Simulation summary

HfSTe (space group R-3m) by HSE06+D3(BJ) → volume 25 Å³ per atom
TiZrSnS6 (space group Cm) by DFT-LDA → mean electron mass 0.77 electron masses
triclinic WCoPtNi (space group No. 2) by HSE06 hybrid DFT → theoretical band gap 0.0 eV
orthorhombic Ba2Tl2O5 (space group No. 46), (001) biaxial strain, ε = -1.2% by DFT (PBEsol) → lowest optical phonon at the zone centre (negative if imaginary) -149.5 cm⁻¹
monoclinic Cs2K2Cd4AsP3 (space group No. 8), at a pressure of 0.5 GPa by CAM-B3LYP → volume 31 Å³ per atom
tetragonal LaInSc2Te2 (space group No. 99) by AM05 → density of states within about 0.4 eV of the Fermi level 0.948 states/eV per atom
cubic MgHfIrAl (space group No. 216) by DFT (PBEsol) → energy of formation -0.6 eV per atom
tetragonal Mg2AgGaTe4 (space group No. 121), +3% uniaxial strain parallel to [001] by DFT-LDA → volume 31 Å³ per atom